At the r²SCAN level, BaZrO3 (Cmmm) shows a lowest zone-center optical phonon frequency (negative if imaginary) of 65.06 cm^-1.